Calculated properties

Within r²SCAN, an O atom (bonded to 2 In and 2 Zn; 3.21 Å from the defect) at an O vacancy (charge +2; the missing O was bonded to 3 In and 1 Zn; nearest metals In at 2.4 Å, In at 2.4 Å, In at 2.4 Å, Zn at 2.9 Å and In at 3.2 Å) in amorphous In-Ga-Zn oxide (In:Ga:Zn = 3:1:2) (remark: such values missed their lab check; a learned potential made the glass) is found to have an oxygen-17 quadrupolar coupling C_Q of -2.20 MHz and an EFG asymmetry parameter η of 0.85.